Computed values

At the r2SCAN+rVV10 level, the InPS$_{4}$ (112) surface (I$\bar{4}$, #82) shows an E$_{surf}$ of 0.5 J/m^2. At the r2SCAN level, RbLiMgO$_{2}$ (C2/m, #12) (spin-restricted) shows a heat of formation of -2.1 eV/atom. At the r2SCAN+rVV10 level, the cesium strontium chloride (121) surface (Pnma, #62) shows an E$_{surf}$ of 0.4 J/m^2. At the HSE06 level, Na$_{4}$SeO$_{5}$ (P$\bar{1}$, #2) shows a calculated minimum direct band gap of 3.44 eV. According to HSE06, SrIn$_{2}$As$_{2}$ (P6$_{3}$/mmc, #194) has a calculated bandgap of 0.2 eV. According to r2SCAN+rVV10, the CdGa$_{4}$Sb$_{4}$Se (10$\bar{1}$1) surface (R3m, #160) has an E$_{surf}$ of 0.8 J/m^2. At the r2SCAN level, Ti5GeN4 (P63/mmc) shows a magnetic moment of 0.0 μ_B/atom. According to r2SCAN, La$_{3}$PtSn$_{3}$ (Pmmn, #59) has a heat of formation of -0.9 eV/atom. At the HSE06 level, monoclinic double perovskite Sr$_{2}$MnTeO$_{6}$ shows a calculated minimum direct band gap of 2.81 eV, a density of 5.80 g/cm3 and an energy relative to competing phases of -26 meV per atom. At the r2SCAN+rVV10 level, the (010) surface of CaAu (Cmcm) shows a vacuum work function of 2.8 eV. According to r2SCAN, DyNiSi2 (Cmcm) has a mean atomic volume of 16 Å^3/atom. At the r2SCAN+rVV10 level, the (130) surface of Y2Se (Cmcm) shows an E$_{surf}$ of 0.9 J/m^2. At the r2SCAN level, Sr$_{2}$Zr$_{7}$O$_{16}$ (R$\bar{3}$, #148) shows a heat of formation of -3.7 eV/atom. According to r2SCAN, Sc$_{5}$Cu$_{2}$Sb (I4/mcm, #140) has a mean atomic volume of 20 Å^3/atom. At the HSE06 level, β-calcium tetraborate shows a heat of formation of -2.7 eV/atom. Experimentally, CaB4O7 (P21/c) has a formation enthalpy of -3488 kJ/mol (298 K). According to r2SCAN, the Mg$_{6}$GaGe$_{2}$ (10$\bar{1}$2) surface (P$\bar{6}$2m, #189) (remark: perhaps lowered by a distortion) has an E$_{surf}$ of 0.9 J/m^2.